First-principles data

Within rev-vdW-DF2, a 2-atom Ni cluster on Si(100)-(2×1), with one H on each dimer atom (lowest form found, including any reaction with the surface) (remark: the same calculation in r2SCAN+rVV10 missed its lab check; an atom lies within the surface; it reacts with the surface, and a lower structure may well be missing) is found to have an E_b/n relative to isolated adatoms (positive = attractive) of 0.01 eV and an excess energy per atom relative to the bulk metal of 0.64 eV.